DFT results

Mn solutes at the symmetric Σ3 (111)[1-10] tilt boundary in bcc Mo (substituting for Mo, 2.91 solute atoms per nm²) was studied in DFT-PBEsol (remark: the functionals differ on the solute's moment), where its local magnetic moment on the Mn solute equals 0.00 μ_B.
Within DFT-PBEsol, Mn at the Σ5 (001) twist grain boundary in fcc Rh (substituting for Rh, 2.77 solute atoms per nm²) is found to have a local magnetic moment on the Mn solute of 3.52 μ_B.
a Σ = 13 (510)[001] symmetrical tilt grain boundary decorated with manganese in face-centred cubic Cu (substituting for Cu, 1.02 solute atoms per nm²) was studied in DFT-PBEsol, where its local magnetic moment on the Mn solute equals 3.93 μ_B.
Mn substituting for Ru at the Σ3 (112)[1-10] symmetric tilt grain boundary in CsCl-type RuAl (1.15 solute atoms per nm²) was studied in DFT-PBEsol, where its local magnetic moment on the Mn solute equals 2.95 μ_B.
Within DFT (LDA), Mn substituting for Al at the Σ5 (210)[001] symmetric tilt grain boundary in L12 Al3Sc (2.68 solute atoms per nm²) is found to have a local magnetic moment on the Mn solute of 2.27 μ_B.
Mn at the (221)[1-10] Σ9 STGB of fcc Ir (substituting for Ir, 2.25 solute atoms per nm²) was studied in DFT (LDA), where its local magnetic moment on the Mn solute equals 2.51 μ_B.
Within DFT-PBEsol, Mn solute at the (11-23)[1-100] STGB in hcp Ru (substituting for Ru, 3.63 solute atoms per nm²) is found to have a local magnetic moment on the Mn solute of 3.02 μ_B.
Within DFT (LDA), Mn in place of Si at the (011) twin boundary in C54-phase TiSi2 (3.53 solute atoms per nm², with a the shortest axis and c the longest) (remark: the functionals differ on the solute's moment) is found to have a local magnetic moment on the Mn solute of 1.17 μ_B.
Mn substituting for Ni at the Σ3 (112)[1-10] symmetric tilt grain boundary in CsCl-type NiAl (1.24 solute atoms per nm²) was studied in DFT-PBEsol, where its local magnetic moment on the Mn solute equals 2.34 μ_B.
Mn_Al substitution at the (112)[1-10] STGB in θ-CuAl2 (1.21 solute atoms per nm²) was studied in DFT-PBEsol (remark: may include another fault beside the boundary; a lower structure may exist), where its local magnetic moment on the Mn solute equals 3.17 μ_B.
Within DFT (LDA), Mn substituting for Mo at the (112)[1-10] symmetric tilt grain boundary in C11b MoSi2 (2.44 solute atoms per nm²) (remark: the functionals differ on the solute's moment) is found to have a local magnetic moment on the Mn solute of 0.41 μ_B.